When an H atom (neighbours Ga at 1.61 Å (which has 4 O), Zn at 1.78 Å (3 O); nearest O at 2.26 and 2.57 Å) at an O vacancy with one H 3.8 Å away (charge -1; as H on metal; the missing O was bonded to 1 Ga and 2 Zn; the metals nearest to the vacant site are In at 1.6 Å, In at 1.8 Å, Zn at 1.9 Å, Zn at 3.5 Å and In at 3.6 Å) in In-Ga-Zn oxide (amorphous, 5:1:3 metal atomic ratio) is calculated with r2SCAN meta-GGA (remark: such values missed their lab check, which had only other elements; a learned potential made the glass; it may ionize in a larger cell; metals trap two of the electrons, and in HSE06 such forms are almost never as stable as charge +1), the C_Q (e²qQ/h) of ²H is 0.081 MHz and the η_Q is 0.25.